First-principles data

crystal; symmetry; system; theory; remark; result
ScZr5; P-62m; -; r2SCAN meta-GGA; -; "lattice constant a 5.641 Å; unit-cell edge length c 5.129 Å; ρ 5.887 g/cm³; average nearest-neighbour interatomic distance 3.176 Å"
tetragonal Lu1 O8 V2 Y1; I-4, No. 82; -; DFT (PBEsol); -; low-frequency dielectric constant 16.7
rhombohedral Ca1 Mn1 O6 Si2; R-3, No. 148; uniaxial [11-20] strain of -3%, laterally clamped; HSE06 hybrid DFT; doubtful: two programs disagree under PBEsol; E_strain 6.975 meV atom⁻¹
trigonal Al1 Cu2 O4 Sc1; P-3m1, No. 164; -; DFT (PBEsol); -; "Hill-averaged shear modulus GH 57.47 GPa; VRH-averaged elastic modulus E 154.0 GPa; single-crystal elastic constant C11 231.3 GPa; single-crystal elastic constant C12 79.16 GPa; single-crystal elastic constant C13 108.5 GPa"